When CGeSi<sub>6</sub> (P3m1) is calculated with optB86b-vdW, the average DOS within approximately ±0.2 eV of the Fermi level is 0.113 states/eV per atom.

When Al<sub>5</sub>Rh<sub>4</sub>Ru (P4/mmm) is calculated with LDA, the average DOS within approximately ±0.2 eV of the Fermi level is 0.230 states/eV per atom.

We ran LDA (VWN) on Ta2V2WFe (P4mm) and found that its average DOS within approximately ±0.2 eV of the Fermi level is 0.734 states/eV per atom, its DOS spin polarization near E<sub>F</sub> is 10.33 % and its max. atomic spin moment m<sub>s</sub> is 0.653 μ_B.

We ran PBEsol+SOC on V4CoAg (P4/mmm) (on the lattice of Ti4CoAg) and found that its average DOS within approximately ±0.2 eV of the Fermi level is 1.592 states/eV per atom, its max. atomic spin moment m<sub>s</sub> is 1.033 μ_B and its max. abs. orbital moment on a single atom is 0.038 μ_B.